At the LDA level, Ga2Mg2Se5 (space group P-3m1) shows a volume per atom of 23 Å³/atom.
According to LDA, KPdO6Br (space group P312) has a total (electronic + ionic) dielectric constant of 8.
According to r2SCAN+SOC, GePRu2Sr (space group I4mm) has a density of states N(E) averaged over approximately EF ± 0.4 eV of 0.438 states/eV per atom.
According to SevenNet-l3i5 (machine-learned potential), Sc3CoAl3Ge2 (space group P-62m) (+1.5% biaxial strain in the (10-10) plane, other dimensions held) (remark: without LO-TO splitting) has a highest-frequency Γ mode without LO–TO splitting of 362 1/cm.
At the r2SCAN level, AsC2Hf4Si (space group P-6m2) shows an ab-plane electron-phonon resistivity at 300 K of 25.19 μΩ cm, a phonon-induced electrical resistivity in the c direction at 300 K of 92.00 μΩ cm, an electron-phonon coupling constant λ of 0.384 and a 300 K electron mean free path of 6.454 nm.
According to r2SCAN, Ga2Al2PN3 (space group P3m1) has a ρ_calc of 4.241 g cm⁻³, an avg. NN distance rNN of 1.978 Å, a lattice parameter a of 3.308 Å, a c-axis length of 11.01 Å and a ⟨d⟩ from the N site to its 4 NNs of 1.979 Å.
At the HSE06 level, Li2RaS4Si (space group I-42m) shows a calculated Eg of 3.8 eV.
At the r2SCAN-L level, Hf3Sn (space group Pm-3m) shows a mean magnitude of the group velocity on the Fermi surface of 3.040 10⁵ m/s.
At the r2SCAN+D3(BJ)-ATM level, Cs2LuS4Sc (space group P-3m1) shows a hole conductivity effective mass (directional harmonic mean) of 0.651 m_e.
According to PBEsol, HgS3TeZn3 (space group Cm) has an enthalpy of formation of -0.5 eV atom⁻¹.
At the MACE-MPA-0 (machine-learned potential) level, Mg2Cu3S4Te (space group R3m) shows a bulk modulus of 50 GPa.
At the HISS+SOC level, BaNb2O6 (space group C2/m) shows a polycrystalline shear wave velocity of 3.049 km/s and an elastic-constant Debye temperature TD of 406.4 K.
According to r2SCAN+D3(BJ)-ATM, RuSiTi (space group I4mm) has a density of states N(E) averaged over approximately EF ± 0.2 eV of 0.669 states/eV per atom, a mean magnitude of the group velocity on the Fermi surface of 2.619 10⁵ m/s, an unscreened plasma energy averaged over polarisation directions of 3.275 eV, a basal-plane Drude plasma energy ħω_p of 3.071 eV, an unscreened plasma frequency along c of 3.651 eV and a directionally averaged resistivity–mean free path product of 16.20 10⁻¹⁶ Ω m².
According to PET-MAD-S 1.6+D3(BJ) (machine-learned potential), Ba5O15Sb4 (space group P-3m1) has a wavenumber of the lowest-lying optical phonon at the Brillouin zone centre (negative if imaginary) of 64.53 1/cm.
At the PET-MAD-S 1.6 (machine-learned potential) level, AlInTe4Zn (space group I-4) shows a wavenumber of the lowest-lying optical phonon at the Brillouin zone centre (negative if imaginary) of 59.08 1/cm.
At the LDA level, GaGeSb (space group R-3m) shows a single-crystal elastic constant C33 of 127.9 GPa, a single-crystal elastic constant C44 of 29.68 GPa, a polycrystalline Poisson's ratio ν (Hill average) of 0.259, a Vickers hardness predicted by an empirical model of 5.065 GPa, a vL (polycrystal) of 4.276 km/s and a polycrystalline shear wave velocity of 2.438 km/s.